Simulation summary

crystal	system	functional	remark	result
amorphous In-Ga mixed oxide with a molar In-to-Ga ratio of 3:1	In atom (bonded to 5 O; 3.63 Å from the defect) at interstitial H (charge +1; as a hydroxyl; nearest metals In at 2.6 Å, Ga at 2.6 Å, Ga at 2.7 Å, In at 2.9 Å and In at 2.9 Å)	HSE06 on r2SCAN geometries	such values missed their lab check, which had only other elements; a learned potential made the glass; the sign means little, as η is near 1	QCC C_Q for In-115 -277 MHz
amorphous phase of In-Ga-Zn-O with 3:2:1 cation stoichiometry	In atom (bonded to 5 O and 1 H; to 6 O without the defect; 1.90 Å from the defect) at interstitial H (charge -1; as H on metal; nearest metals In at 1.8 Å, In at 1.9 Å, Zn at 3.0 Å, In at 3.2 Å and Ga at 3.2 Å)	LAK on r2SCAN geometries	such values missed their lab check, which had only other elements; a learned potential made the glass; usually not the lowest form at this charge; includes a lasting rearrangement of the glass	QCC C_Q for In-115 205 MHz
amorphous In-Zn mixed oxide with a molar In-to-Zn ratio of 2:1	In atom (bonded to 6 O; 3.93 Å from the defect) at interstitial H (charge -1; as H on metal; nearest metals In at 1.8 Å, In at 2.1 Å, In at 2.4 Å, Zn at 3.0 Å and Zn at 3.1 Å)	LAK on r2SCAN geometries	such values missed their lab check, which had only other elements; a learned potential made the glass; usually not the lowest form at this charge	QCC C_Q for In-115 104 MHz
amorphous In-Ga-Zn oxide (In:Ga:Zn = 4:1:1)	In atom (neighbours O at 2.06, 2.10, 2.14, 2.19 and 2.45 Å; nearest metal In at 3.09 Å; 2.26 Å from the defect) at an O vacancy (charge +2; the missing O was bonded to 3 In; nearest metals In at 2.3 Å, In at 2.5 Å, In at 2.8 Å, In at 3.0 Å and In at 3.1 Å)	LAK on r2SCAN geometries	such values missed their lab check, which had only other elements; a learned potential made the glass	QCC C_Q for In-115 164 MHz; asymmetry parameter of the nuclear quadrupole interaction 0.72
amorphous In-Ga mixed oxide with a molar In-to-Ga ratio of 2:1	In atom (bonded to 6 O at 2.10 to 2.49 Å), non-defective cell, melt-quench realization 7	r2SCAN with semicore states	such values missed their lab check, which had only other elements; a learned potential made the glass	QCC C_Q for In-115 210 MHz
amorphous In-Zn oxide (In:Zn = 5:1)	In atom (bonded to 6 O at 2.03 to 2.55 Å), defect-free, quenched sample 3	r2SCAN with semicore states	such values missed their lab check, which had only other elements; a learned potential made the glass	QCC C_Q for In-115 -253 MHz
amorphous phase of In-Ga-Zn-O with 10:1:1 cation stoichiometry	In atom (bonded to 6 O; 3.72 Å from the defect) at an O vacancy with one H 2.6 Å away (charge -1; as H on metal; the missing O was bonded to 3 In; the metals nearest to the vacant site are In at 1.9 Å, In at 2.2 Å, In at 2.3 Å, In at 2.9 Å and Zn at 3.2 Å)	r2SCAN	such values missed their lab check, which had only other elements; a learned potential made the glass; it may ionize in a larger cell; metals trap two of the electrons, and in HSE06 such forms are almost never as stable as charge +1	QCC C_Q for In-115 243 MHz; asymmetry parameter of the nuclear quadrupole interaction 0.83
glassy InGaZnO4	In atom (neighbours O at 2.02, 2.07, 2.22 and 2.22 Å; H at 1.74 Å; nearest metal Ga at 3.00 Å; 1.74 Å from the defect) at an O vacancy holding one H (charge -1; as H on metal; the missing O was bonded to 3 In; nearest metals In at 1.7 Å, In at 1.8 Å, In at 2.2 Å, Zn at 3.1 Å and In at 3.2 Å)	HSE06 on r2SCAN geometries	such values missed their lab check, which had only other elements; a learned potential made the glass; it may ionize in a larger cell; metals trap two of the electrons, and in HSE06 such forms are almost never as stable as charge +1	QCC C_Q for In-115 -307 MHz; asymmetry parameter of the nuclear quadrupole interaction 0.74
amorphous In-Zn mixed oxide with a molar In-to-Zn ratio of 1:2	In atom (bonded to 6 O; 2.71 Å from the defect) at interstitial H (charge -1; as a hydroxyl; nearest metals Zn at 2.2 Å, Zn at 2.2 Å, Zn at 2.6 Å, In at 2.7 Å and In at 2.9 Å)	HSE06 on r2SCAN geometries	such values missed their lab check, which had only other elements; a learned potential made the glass; it may ionize in a larger cell; metals trap two of the electrons, and in HSE06 such forms are almost never as stable as charge +1	QCC C_Q for In-115 211 MHz
amorphous In-Ga-Zn oxide (In:Ga:Zn = 3:1:1)	In atom (bonded to 6 O; 3.80 Å from the defect) at interstitial H (charge -1; as a hydroxyl; nearest metals Zn at 2.5 Å, Ga at 2.7 Å, In at 2.7 Å, Zn at 2.7 Å and In at 2.9 Å)	r2SCAN	such values missed their lab check, which had only other elements; a learned potential made the glass; it may ionize in a larger cell; metals trap two of the electrons, and in HSE06 such forms are almost never as stable as charge +1	QCC C_Q for In-115 -299 MHz; asymmetry parameter of the nuclear quadrupole interaction 0.74
glassy In2O3	In atom (bonded to 6 O; 3.92 Å from the defect) at interstitial H (charge -1; as a hydroxyl; nearest metals In at 2.6 Å, In at 2.7 Å, In at 2.7 Å, In at 2.7 Å and In at 2.9 Å)	HSE06 on r2SCAN geometries	such values missed their lab check, which had only other elements; a learned potential made the glass; it may ionize in a larger cell; metals trap two of the electrons, and in HSE06 such forms are almost never as stable as charge +1; the sign means little, as η is near 1	QCC C_Q for In-115 165 MHz
amorphous In-Zn mixed oxide with a molar In-to-Zn ratio of 1:3	In atom (bonded to 4 O and 1 H; to 5 O without the defect; 2.09 Å from the defect) at an O vacancy holding one H (charge +1; as H on metal; the missing O was bonded to 3 In and 1 Zn; nearest metals In at 2.0 Å, In at 2.3 Å, Zn at 2.6 Å, In at 2.7 Å and In at 3.6 Å)	LAK on r2SCAN geometries	such values missed their lab check, which had only other elements; a learned potential made the glass	QCC C_Q for In-115 367 MHz
amorphous phase of In-Ga-Zn-O with 2:1:3 cation stoichiometry	In atom (bonded to 5 O at 2.04 to 2.26 Å), non-defective cell, melt-quench realization 5	r2SCAN with semicore states	such values missed their lab check, which had only other elements; a learned potential made the glass	QCC C_Q for In-115 286 MHz
amorphous In-Zn oxide (In:Zn = 1:1)	In atom (bonded to 7 O at 2.21 to 2.36 Å), defect-free, quenched sample 7	r2SCAN with semicore states	such values missed their lab check, which had only other elements; a learned potential made the glass	QCC C_Q for In-115 148 MHz
amorphous phase of In-Ga-Zn-O with 2:1:2 cation stoichiometry	In atom (neighbours O at 2.03, 2.07, 2.08 and 2.13 Å; nearest metal In at 3.08 Å; 2.61 Å from the defect) at an O vacancy (charge +2; the missing O was bonded to 1 In and 3 Zn; nearest metals Zn at 1.9 Å, Zn at 2.4 Å, Zn at 2.4 Å, In at 2.6 Å and Zn at 3.1 Å)	HSE06 on r2SCAN geometries	such values missed their lab check, which had only other elements; a learned potential made the glass	QCC C_Q for In-115 420 MHz; asymmetry parameter of the nuclear quadrupole interaction 0.48
amorphous In-Ga mixed oxide with a molar In-to-Ga ratio of 1:2	In atom (bonded to 5 O; 3.25 Å from the defect) at interstitial H (charge -1; as H on metal; nearest metals Ga at 1.7 Å, In at 1.9 Å, Ga at 3.1 Å, Ga at 3.2 Å and In at 3.2 Å)	HSE06 on r2SCAN geometries	such values missed their lab check, which had only other elements; a learned potential made the glass; usually not the lowest form at this charge; includes a lasting rearrangement of the glass	QCC C_Q for In-115 -150 MHz
amorphous In-Ga mixed oxide with a molar In-to-Ga ratio of 1:1	In atom (bonded to 5 O and 1 H; to 5 O without the defect; 2.02 Å from the defect) at an O vacancy with one H 2.4 Å away (charge -1; as H on metal; the missing O was bonded to 1 In and 2 Ga; the metals nearest to the vacant site are Ga at 1.3 Å, In at 1.9 Å, Ga at 2.2 Å, Ga at 3.6 Å and In at 3.6 Å)	r2SCAN	such values missed their lab check, which had only other elements; a learned potential made the glass; metals trap two of the electrons, and in HSE06 such forms are almost never as stable as charge +1	QCC C_Q for In-115 272 MHz; asymmetry parameter of the nuclear quadrupole interaction 0.18
amorphous In-Ga mixed oxide with a molar In-to-Ga ratio of 1:5	In atom (bonded to 6 O; 3.96 Å from the defect) at an O vacancy (charge 0; the missing O was bonded to 3 Ga; nearest metals Ga at 1.9 Å, Ga at 2.2 Å, Ga at 2.4 Å, Ga at 2.6 Å and Ga at 3.9 Å)	r2SCAN	such values missed their lab check, which had only other elements; a learned potential made the glass	QCC C_Q for In-115 -198 MHz; asymmetry parameter of the nuclear quadrupole interaction 0.38